Compound, Space group, Case, Theory, Remark, Result
hexagonal La2O3, P-3m1, interstitial Co, r²SCAN, a lower state may be missing, "number of unpaired electrons per defect of charge +3 0.0; number of unpaired electrons per defect of charge +2 3; number of unpaired electrons per defect of charge +1 2; number of unpaired electrons per defect of charge -1 0.0; number of unpaired electrons per defect of charge -2 1; local magnetic moment on the Co atom in charge state +2, within its PAW sphere 2.57 Bohr magnetons"
LaAlO3 in the amorphous state, -, "reaction La-O + CH3OH → La-OCH3 + H-O of one molecule with one La-O bond, for one 2.64 Å La–O linkage taken as typical, its attacked La having 7 bonds to O and its outgoing O having 2 to Al and 1 to La, at 92° and 113° to the linkage", rev-vdW-DF2 on r2SCAN+rVV10 geometries, "barely checked against measurements; a learned potential made the glass; other bonds change too; probably about 0.2 eV too low, to judge by coupled cluster on molecules; the search is unsure in glasses with a metal; the attacked bond doesn't fully break", E(TS) − E(free molecule) − E(empty glass) 2.33 eV; E_a (from the molecule's lowest state next to the bond) 0.44 eV
gaseous Se(SiH3)2, -, name: bis(silyl)selenium, binary-encounter-Bethe (BEB) theory on G0W0 levels//ωB97X-D3(BJ), not checked against measurements, incident electron energy at maximum ionization cross section 58 eV
a-InZnO (In:Zn = 1:1), -, "O atom (bonded to 3 In and 1 Zn; 3.50 Å from the defect) at an O vacancy with one H 4.1 Å away (charge -1; as H on metal; the missing O was bonded to 2 In and 2 Zn; the metals nearest to the vacant site are Zn at 1.6 Å, In at 1.8 Å, In at 2.5 Å, In at 3.1 Å and Zn at 3.3 Å)", HSE06 on r2SCAN geometries, "such values missed their lab check; a learned potential made the glass; metals trap two of the electrons, and in HSE06 such forms are almost never as stable as charge +1", C_Q (e²qQ/h) of ¹⁷O -1.79 MHz
"O vacancy close to the SiO2/Si0.25Ge0.75(001) interface, with unstrained Si0.25Ge0.75", -, "5.4 Å into the amorphous SiO2 from interface 1, total charge 0, reaction: Si-Si + H2 → Si-H + H-Si", r2SCAN+rVV10 + transition-state theory with a kT/h prefactor, one path at one site in one model; may include a change elsewhere in the stack; not checked against measurements, "log10 k_f (k_f in s⁻¹, ZPE-corrected) at 125 °C -14.4; log10 k_f (k_f in s⁻¹, ZPE-corrected) at 400 °C -3.0; log10 of the ZPE-corrected reverse rate constant in s⁻¹ at 125 °C -26.0; log10 of the ZPE-corrected reverse rate constant in s⁻¹ at 400 °C -9.9"
clean GaAs(110), -, "O atom (bonded to H and C) of intact adsorbed hexafluoroacetylacetone (enol), surface coverage 0.74 nm⁻²", HSE06 ΔSCF on r2SCAN+rVV10 geometries, "its lab check passed, but had no case like this", "O 1s binding energy (referenced to the vacuum level of the adsorbate-free surface, calibrated to one measured line) 537.34 eV"
cubic yttrium oxide, -, "Au hopping between interstitial positions, path: the lowest for long-range travel, charge -1", GGA-PBEsol, a rival form or path lies close; not checked against measurements, "minimum eigenvalue of ΔP_ij = P_ij(saddle) − ⟨P_ij(ground state)⟩, averaged over orientations, P being the elastic dipole tensor (positive for expansion) -8.6 eV; ΔP_2 (ΔP_1 ≤ ΔP_2 ≤ ΔP_3), principal values of the saddle-point elastic dipole minus the orientation-averaged ground-state dipole, positive = expansive -3.7 eV; largest principal value of the saddle-point elastic dipole tensor relative to the orientationally averaged ground-state dipole tensor (positive for lattice expansion) 4.9 eV"
amorphous SiO2 of low density, -, "reaction Si-O + H2 → Si-H + H-O of one molecule with one Si-O bond, at one 1.63 Å bond picked for a low transition state, with the attacked Si bonded to 4 O, and the leaving O to 2 Si at an angle of 125° to the bond", r2SCAN+rVV10, not checked against measurements; the glass is a bond-switching model, insertion energy of the intact molecule from the gas phase to a site beside the bond in the empty glass -0.09 eV
amorphous In-Ga-Zn oxide (In:Ga:Zn = 2:3:1), -, "Ga atom (bonded to 4 O at 1.84 to 1.87 Å) (the higher in coupling of 2 such), defect-free, quenched sample 5", r²SCAN, such values missed their lab check; a learned potential made the glass, NQCC C_Q for Ga-71 -4.7 MHz; asymmetry parameter η of the electric field gradient tensor 0.87
gas-phase oxidative addition of SiH2Cl2 to Pt(CH3)2(CO)2 to form PtH(SiHCl2)(CH3)2(CO)2, -, -, ωB97X-D3(BJ), -, charge on the platinum centre in the product by Hirshfeld partitioning 0.32 e
AlN(10-10) with one OH adsorbed at each top-layer Al site and one H at each top-layer N site, -, "Cl atom (bonded to Al; accepting an H bond from O) of intact adsorbed AlMe2Cl, surface coverage 1.08 nm⁻²", r2SCAN on r2SCAN+rVV10 geometries, "the surface is metastable, as it has a lower form", "ground-state QTAIM charge of Cl -0.83 e; Bader atomic charge q(Cl) in the core-hole final state, hole charge counted -0.02 e; adsorbate Bader electron gain in the core-hole state (overstates charge transfer) 0.10"
gaseous Li(O2CH), -, name: (formato)lithium, binary-encounter-Bethe (BEB) theory on G0W0 levels//ωB97X-D3(BJ), this method missed its lab check, maximum total electron ionization cross section σ_max 7.04 Å²